Compound	Space group	Case	Theory	Remark	Result
AuSnSb	F-43m, #216	neutral Cu_i defect, 24-atom simulation cell, with respect to the elemental phases	DFT (LDA)	doubtful: it includes the strain energy of another functional's geometry	ΔE_f 0.75 eV
Au7Ag2In2	C2/m, #12	-	BLYP	doubtful: it includes the strain energy of another functional's geometry	E_form 0.02 eV/atom